First-principles data

Q: What does r²SCAN give for a neutral H vacancy in RbAlSbH (R3m) (32-atom cell, from the pure elements)?
A: The formation energy E_f is 1.11 eV.

Task: estimate the HSE06 result for a neutral vacant Sb site (Va_Sb) in a sheet of Cu2Sb2Se5 (36-atom cell, from the pure elements) (remark: doubtful: it includes the strain energy of another functional's geometry).
Answer: formation energy E_f 0.10 eV

Q: What does r²SCAN give for a neutral vacant Pd site (Va_Pd) (site 3 of 3) in Pd3NiSi4 (Pm, #6) (32-atom cell, from the pure elements)?
A: The formation energy E_f is 2.04 eV.

Q: What does r²SCAN give for a neutral native Cd interstitial (Cd_i) in CdZn7S6Te2 (Cm, #8) (32-atom cell, from the pure elements)?
A: The formation energy E_f is 3.14 eV.

Task: estimate the PET-OMat-S (machine-learned potential) result for a neutral vacant Hf site (Va_Hf) in Hf2ZrNbN4 (P4/mmm, #123) (32-atom cell, from the pure elements).
Answer: formation energy E_f 2.31 eV

Task: estimate the r2SCAN+SOC result for a neutral vacant La site (Va_La) (site 1 of 3) in La5As4Bi (R-3m, #166) (40-atom cell, from the pure elements) (remark: doubtful: it includes the strain energy of another functional's geometry).
Answer: formation energy E_f 6.80 eV

Task: estimate the HSE06 result for a neutral Rh vacancy in Ca2Rh3P (R-3m) (24-atom cell, from the pure elements) (remark: doubtful: it includes the strain energy of another functional's geometry).
Answer: formation energy E_f 1.49 eV

Task: estimate the LDA result for neutral Pd on the Al site (Pd_Al) in Zr3Co2PdAl3 (P31m, #157) (27-atom cell, from the pure elements) (remark: doubtful: it includes the strain energy of another functional's geometry).
Answer: formation energy E_f 0.50 eV

Task: estimate the PBEsol result for a neutral vacant Cu site (Va_Cu) in Zr3NbCu2 (P4/mmm, #123) (24-atom cell, from the pure elements).
Answer: formation energy E_f 1.31 eV

Task: estimate the PBEsol result for a neutral vacant Zn site (Va_Zn) in Pd8Zn2P (P4/mmm, #123) (44-atom cell, from the pure elements).
Answer: formation energy E_f 2.89 eV

Q: What does TM give for a neutral vacant Pd site (Va_Pd) (site 1 of 5) in Y3Pd12Ag (P4/mmm, #123) (32-atom cell, from the pure elements) (remark: doubtful: it includes the strain energy of another functional's geometry)?
A: The formation energy E_f is 2.00 eV.

Task: estimate the HSE06 result for neutral Pb on the Br site (Pb_Br) (site 2 of 2) in Na2PbMnBr6 (R3, #146) (30-atom cell, from the pure elements) (remark: doubtful: it includes the strain energy of another functional's geometry).
Answer: formation energy E_f 4.32 eV

Q: What does HSE06 give for neutral P on the Nb site (P_Nb) (site 2 of 5) in ordered Ta0.375Nb0.625P (Cm, #8) (32-atom cell, from the pure elements) (remark: doubtful: it includes the strain energy of another functional's geometry)?
A: The formation energy E_f is 5.09 eV.

Q: What does r²SCAN give for a neutral Te interstitial in Y8ZnTe4Se3 (R-3m) (32-atom cell, from the pure elements) (remark: doubtful)?
A: The formation energy E_f is 1.19 eV.

Q: What does TPSS give for a neutral vacant Ir site (Va_Ir) in IrRhNiAl3 (P3m1, #156) (36-atom cell, from the pure elements) (remark: doubtful: it includes the strain energy of another functional's geometry)?
A: The formation energy E_f is 1.66 eV.

Q: What does HSE06 give for a neutral C vacancy in Y2CS (R-3m) (28-atom cell, from the pure elements) (remark: doubtful: it includes the strain energy of another functional's geometry)?
A: The formation energy E_f is 0.97 eV.